Computed values

When the gas-phase protolysis Hf(CH3O)3F + CH3OH → Hf(CH3O)4 + HF is calculated with transition-state theory with Eckart tunneling on PW6B95-D3(BJ)//ωB97X-D3(BJ) (remark: the same calculation in ωB97M-V missed its lab check on rates; in ωB97M-V at 300 °C it's limited by the products' separation, so only an upper bound), the log10 of the rate constant in cm³ molecule⁻¹ s⁻¹ (100 °C, high-pressure limit) is -17.3, the log10 of the rate constant in cm³ molecule⁻¹ s⁻¹ (200 °C, high-pressure limit) is -16.0, the log10 of the rate constant in cm³ molecule⁻¹ s⁻¹ (300 °C, high-pressure limit) is -15.4 and the log10 of the rate constant in cm³ molecule⁻¹ s⁻¹ (400 °C, high-pressure limit) is -15.1.
We ran r2SCAN+rVV10 on r2SCAN geometries on an extra W atom in amorphous Si4O5N2 (charge +1, mean over cells) (remark: not checked against measurements; a learned potential made the glass; an electronic state is unsure) and found that its barrier to migrate 10 Å from its lowest site is 3.45 eV.
We ran (RPA+rSE)@PBEsol//r2SCAN+rVV10 on the reaction O(surface) + 2 HCl(g) → 2 Cl(surface) + H2O(g) on (0001) face of α-quartz (SiO₂), originally adsorbate-free and capped by Si-O-Si bridges, with 7.0 × 10¹⁴ O atoms/cm² each replaced by 2 Cl (cell area 1.44 nm²) (remark: not checked against measurements; a rebuilt layer, which a real surface needn't reach) and found that its mean reaction energy (from zero up to this coverage) is 0.03 eV.
When Co at the Σ3 (112)[1-10] symmetric tilt grain boundary in fcc Rh (substituting for Rh, 2.83 solute atoms per nm²) is calculated with r2SCAN, the shortest Co-Rh distance is 2.54 Å, the Bader charge of the Co solute is 0.47 e, the expansion normal to the boundary, relative to the clean one is -0.05 Å and the magnetic moment of the Co solute is 2.20 μB.
We ran PBEsol on HSE06 geometries on carbon on a lattice site next to the hydrogen interstitial in diamond-cubic germanium (at the measured lattice, charge 0, spin 1/2, about C3v symmetry, nucleus: Ge with 4 Ge at 2.44 to 2.45 Å, 5.98 Å from the atom with the most spin, mean of 3 alike) (remark: the isotropic part lacks core polarization) and found that its isotropic ⁷³Ge hyperfine coupling a is -12.8 MHz and its axial ⁷³Ge hyperfine coupling b (A∥ = a + 2b) is -1.06 MHz.
We ran r2SCAN on calcium replacing aluminum next to a missing nitrogen atom in wurtzite aluminum nitride (P6₃mc) (overall spin moment 0 μB when the defect charge is 0, 1 μB when it is -1) (remark: the carrier changes its orbital on the way; such barriers missed their lab check, and real ones can be far lower) and found that its Marcus capture barrier (electron capture at charge 0) is 0.00 eV.
When the clean Mo(211) surface after uptake of 4.1 Br atoms/nm² (cell area 0.97 nm²) is calculated with rev-vdW-DF2//r2SCAN+rVV10 (remark: r2SCAN+rVV10 missed its lab check on level shifts; r2SCAN+rVV10's magnetism here may be an artefact), the work function is 4.79 eV and the change in work function from the unmodified surface is 0.44 eV.
When silicon replacing hafnium in polar orthorhombic hafnia (Pca2₁) (overall spin moment 1 μB when the defect charge is -1, 0 μB when it is -2) is calculated with r2SCAN (remark: such values missed their lab check), the relaxation energy (charge -1, from the geometry of charge -2) is 1.27 eV, the Huang Rhys factor (charge -1, from the geometry of charge -2) is 30, the effective phonon energy (charge -1, along the -1/-2 configuration coordinate) is 38 meV, the relaxation energy (charge -2, from the geometry of charge -1) is 0.93 eV, the Huang Rhys factor (charge -2, from the geometry of charge -1) is 23 and the effective phonon energy (charge -2, along the -1/-2 configuration coordinate) is 33 meV.
When an O atom (bonded to 1 In, 1 Ga and 1 Zn; 3.45 Å from the defect) at an O vacancy (charge 0; the missing O was bonded to 3 Ga; nearest metals Ga at 1.4 Å, Ga at 1.7 Å, Ga at 2.4 Å, Ga at 3.5 Å and In at 3.6 Å) in amorphous mixed oxide of indium, gallium and zinc in the atomic proportions 1:4:1 is calculated with HSE06 on r2SCAN geometries (remark: such values missed their lab check; a learned potential made the glass), the quadrupole coupling C_Q of ¹⁷O is 5.62 MHz.
We ran r2SCAN+rVV10 on a free-standing (10-10) film of 6 cation layers cut from wurtzite (P63mc) GaN (2×1 cell, bare, doped with 1 Al for Ga per 33 Å² cell, dopants in the second cation layer) (remark: not checked against measurements) and found that its solution energy (taking up wurtzite AlN and giving off wurtzite GaN) is 0.037 eV per Al and its change on doping in the vacuum-level step (face near the dopants minus far face) is -0.03 eV.
We ran PBEsol on yttrium-doped wurtzite Al₀.₆₇Sc₀.₃₃N (16.7% of cation sites) ((0001) film under -1% biaxial strain, one quasirandom Al₂₄Sc₁₆Y₈N₄₈ supercell, lowest of the unconstrained polarization-reversal paths found, 48 f.u. reversed) (remark: not checked against measurements) and found that its switching barrier is 47.4 meV per formula unit.
We ran RPBE on tantalum trialuminide (I4/mmm) (D022 structure, under a constant hydrostatic tension of 2 GPa) and found that its lattice constant a is 3.902 Å and its lattice constant c is 8.658 Å.
When carbon at an interstitial site near the interface of nitrided SiO₂ with the polar basal faces of 4H-SiC (0.6 Å into the amorphous SiO2 from interface 2, the C face, (000-1), of 4H-SiC against nitrided SiO2, bonded to 1 C + 3 Si at charge +2, bonded to 1 C + 2 Si at charge -4) is calculated with r2SCAN (remark: one site in one model; one charge is only metastable; its depth differs with its charge; the same calculation in HSE06 missed its lab check), the transition level above valence band of 4H-SiC (+2/+1) is -0.11 eV.
We ran r2SCAN on an O atom (bonded to 4 In; 3.45 Å from the defect) at an O vacancy holding one H (charge +1; as H on metal; the missing O was bonded to 2 In and 1 Ga; nearest metals Ga at 1.7 Å, In at 2.1 Å, In at 2.3 Å, Ga at 3.4 Å and Ga at 3.5 Å) in In-Ga-O in the amorphous phase (In:Ga at. ratio 1:2) (remark: not checked against measurements; a learned potential made the glass; without the cell's charged background, about 0.2 eV higher per unit of positive charge; with the core hole its sign may differ) and found that its initial-state O 1s binding-energy shift (relative to its element's mean in the defect-free film) is 0.47 eV and its initial-state O 1s binding-energy shift (relative to the same atom without the defect) is 0.11 eV.
When a rocksalt MgO/ZnO (111) superlattice (layers alternately 3 and 1 cation planes thick, unstressed cell, SG R3̄m) is calculated with DD-PBE0 on r2SCAN+rVV10 geometries (remark: not checked against measurements), the calculated band gap is 6.36 eV.
When the reaction I* + H* → HI(g) (recombinative desorption) at two bonded surface atoms (Si-I and Ge-H) on otherwise hydrogen-covered (110) surface of silicon (simulation cell of area 1.25 nm²) is calculated with r2SCAN+rVV10 (remark: the saddle may be that of another motion; so low a frequency is only rough), the lower bound on the transition state's imaginary frequency is 21 cm-1.